Crystal  Symmetry  Case  Method  Remark  Result
Mn3B2  P4/mbm, No. 127  (101) facet, 3.8 Å thin film  PET-OMat-S (machine-learned potential)  -  E_surf 3.17 J/m2
Co3Ru2  -  (100) thin film, ≈11-Å-thick layer, film plane {211} in the underlying cubic frame, outermost Ru exchanged for Fe  HISS  doubtful  workfunction 4.38 eV
CuLa3O6  P2/m, No. 10  (110) facet, 6.3 Å thin film  EV93  -  E_vac − E_CBM 3.46 eV
Nb2Ni2GeSi  Pmc21  (010) surface, 14.2 Å film  HSE12s  -  workfunction 4.11 eV